When neutral Va$_\text{Ga}$ (site 3 of 4) in ordered GaSe$_{0.75}$S$_{0.25}$ [P3m1] (32-atom host supercell, chemical potentials taken from the elemental phases) is calculated with SevenNet-0+D3(BJ) (machine-learned potential), the E$_{form}$ is 2.07 eV.
We ran GGA-PBE on a Si$_3$Ge$_2$Sn(1 0 0) slab [Imm2] (d$_{slab}$ = 4.1 Å, hydrogen termination) and found that its electron affinity is 3.32 eV.
We ran GGA-PBE on a thin (11$\bar{2}$0)-oriented layer of MgSnAs$_2$ (slab thickness of about 9 Å, indexed in the ordered cell, As atoms nearest the surface replaced with Sb) and found that its E$_{vac}$ − E$_{VBM}$ is 4.93 eV.
We ran SCAN on Bi2O2S [I4/mmm] (remark: doubtful: it includes the strain energy of another functional's geometry) and found that its ΔE$_f$ is -0.93 eV atom⁻¹.
When a Tl$_3$AsSe$_2$S(0 1 0) slab [Cm] (film thickness 4.8 Å) is calculated with GGA-PBEsol, the theoretical minimum direct band gap is 1.751 eV.
We ran HSE06+D3(BJ) on MgZn$_3$S$_3$Se [Cm] and found that its theoretical minimum direct band gap is 3.198 eV.
We ran revPBE on the (001) surface of Ni [Fm-3m] (10.4 Å film) (remark: doubtful: it includes the strain energy of another functional's geometry) and found that its surface energy is 2.05 J/m2. As measured, Ni (Fm-3m) has a mean surface energy of 1.86 J/m².
We ran DFT-LDA on neutral Va$_\text{Ge}$ (site 7 of 10) in SnGe$_{10}$Si [Pm] (24-atom host supercell, chemical potentials taken from the elemental phases) and found that its E$_{form}$ is 1.89 eV.
We ran MACE-MPA-0 (machine-learned potential) on MnFeNi [P3m1] and found that its bulk modulus B is 128 GPa.
When Al$_\text{Cd}$ in SnCdSe$_2$ [P4/mmm] (1 out of 8) is calculated with r²SCAN, the unit-cell parameter a is 4.132 Å, the cell parameter along the c axis is 5.840 Å, the ⟨d⟩ from the doped site to its 6 NNs is 2.687 Å and the volume change per atom is -0.397 %.
We ran r²SCAN on the (0 0 1) surface of selenium monosulfide (SeS) [P4/mmm] (film thickness 16.5 Å) (remark: doubtful: it includes the strain energy of another functional's geometry) and found that its surface energy is -0.01 J/m2.
When Cl$_\text{Te}$ (next to 2 Mn and 2 Zn) in MnZn$_2$Te$_3$ [Cm] (1 out of 18) is calculated with GGA-PBE (remark: doubtful), the cell spin magnetic moment is 0.009 μB and the largest atomic spin magnetic moment is 4.104 μB.
We ran GGA-PBEsol on Cs2PO3F [Pnma] (remark: doubtful) and found that its direction-averaged hole mass m$_h$ (harmonic mean) is 6.148 m0.
We ran r2SCAN+rVV10 on neutral Sn$_\text{Se}$ in SnSSe [Imma] (24-atom host supercell, chemical potentials taken from the elemental phases) (remark: doubtful: it includes the strain energy of another functional's geometry) and found that its E$_{form}$ is 1.53 eV.
When SnGe$_2$Si$_9$ [Cm] is calculated with r²SCAN, the direction-averaged hole mass m$_h$ (harmonic mean) is 0.181 m0, the Voigt–Reuss–Hill shear modulus is 61.37 GPa, the Young's modulus (Voigt–Reuss–Hill average) is 148.7 GPa, the maximum phonon frequency at Γ (simulation cell) is 484.5 cm-1, the Poisson's ratio (Voigt–Reuss–Hill average) is 0.212 and the H$_V$ (empirical estimate) is 9.267 GPa.
When a cubic dilithium sulfide(1 1 1) slab (film thickness 9.9 Å) is calculated with HSE06@PBE, the electron affinity is 0.94 eV.